DFT results

CrI₃, 2D sheet by DFT-HSE06 -> electron affinity χ 4.4 eV
GaIn₃Se₄ in #6, 2D sheet, 2L by DFT (LDA) (remark: doubtful) -> electron affinity χ 4.8 eV
LiRb₂S₄V(010) in #70, d_slab = 9.8 Å by HISS -> electron affinity χ 3.7 eV
SiSn in Fmmm, (001) surface, 11.0 Å film, hydrogen-capped by DFT-r2SCAN -> electron affinity χ 4.0 eV
KLiO(001) in #64, d_slab = 6.4 Å by DFT-PBEsol -> electron affinity χ 1.8 eV
Ge₂PtS₂Te₂ in #12, 2D sheet, 3L by r²SCAN+D3(BJ) -> electron affinity χ 5.2 eV
Ge2SeTe in Pmc21, sheet, 2 layers by HSE12 (remark: doubtful) -> electron affinity χ 3.4 eV
CaCoF4 in I41/a, (001) surface, 5.5 Å film by DFT (LDA) -> electron affinity χ 5.0 eV
CsGaCl3 in P-1, (010) surface, 6.6 Å film by DFT-PBEsol -> electron affinity χ 2.0 eV
Al₂In₃P₃Sb₂(11-20) in #160, d_slab = 4.2 Å by DFT-HSE06 -> electron affinity χ 3.5 eV
S₃Sc₂(010) in #70, d_slab = 5.1 Å by DFT-PBEsol -> electron affinity χ 4.2 eV
Cs2GeCl5Br in I4mm, (100) surface, 3.7 Å film by DFT (LDA) -> electron affinity χ 4.2 eV
AgAs₂AuCa₂(11-20) in #187, d_slab = 6.6 Å by HSE12s (remark: doubtful: this k-mesh is coarse for a metal) -> electron affinity χ 4.1 eV
Ba₂Cu₂HfS₅(010) in #12, d_slab = 7.8 Å by r²SCAN+rVV10 -> electron affinity χ 2.7 eV
As₂Ba₃BiNa₃, film, in (10-10) orientation,, ≈7-Å-thick layer with the outermost Ba substituted by Ca, indices in the ordered crystal's lattice basis by DFT-PBEsol -> electron affinity χ 2.8 eV
C₆FeN₆Pb₂ in #147, 2D sheet, 2L by HISS -> electron affinity χ 0.7 eV
Ca₂HfO₄(100) in #55, d_slab = 5.7 Å by vdW-DF-C09 -> electron affinity χ 2.9 eV
BaBeHP(11-20) in #156, d_slab = 9.9 Å by DFT-PBEsol -> electron affinity χ 2.5 eV
MgMn2O8 in P-3m1, sheet, 2 layers by HSEsol -> electron affinity χ 6.5 eV
S₈TiZr₃, neutral V_Zr center in a sheet, 36-atom simulation cell by DFT-PBEsol -> electron affinity χ 5.4 eV
BaCuSbSe3 in P21/m, (010) surface, 4.1 Å film by HISS -> electron affinity χ 2.5 eV
Cd₃S₃TeZn(11-20) in #160, d_slab = 12.4 Å by DFT-r2SCAN -> electron affinity χ 4.5 eV
BaNiO₅Y₂(100) in #71, d_slab = 7.5 Å by r²SCAN+rVV10 (remark: not the ground state) -> electron affinity χ 2.0 eV
InGaAsSb in P2221, (110) surface, 8.6 Å film by DFT-r2SCAN -> electron affinity χ 3.8 eV
AlSb in P42/mnm, (100) surface, 18.7 Å film by PBEsol+D3(BJ) -> electron affinity χ 4.6 eV; vs measured: AlSb (zincblende, F-43m): electron affinity = 3.64 eV (298 K)
hexagonal H₃LaO₃(0001), d_slab = 3.8 Å by r²SCAN+D3(BJ)+SOC -> electron affinity χ 1.1 eV
Gd2S3-type Sc2O3 in Pnma, (100) surface, 5.6 Å film by HISS -> electron affinity χ 2.4 eV
GaMoO₃(010) in #15, d_slab = 9.1 Å by r²SCAN+rVV10 (remark: not the ground state; doubtful: the run may have ended in a false, metastable or unconverged electronic or spin state) -> electron affinity χ 4.8 eV
monoclinic AlNbO₄(110), d_slab = 10.7 Å by DFT-HSE06 -> electron affinity χ 3.1 eV
beta-As₂Co₂O₇(110), d_slab = 9.9 Å by DFT-r2SCAN (remark: doubtful: the cells may differ in a second way, such as a distortion that only some of them made, so their differences needn't come from the stated change) -> electron affinity χ 4.9 eV
MgCdSTe in R3m, (11-20) surface, 6.5 Å film by r²SCAN+D3(BJ)-ATM -> electron affinity χ 3.4 eV
Ga₂In₂S₅Se(100) in #5, d_slab = 18.6 Å by sX-LDA (remark: doubtful: the cells may differ in a second way, such as a distortion that only some of them made, so their differences needn't come from the stated change) -> electron affinity χ 5.2 eV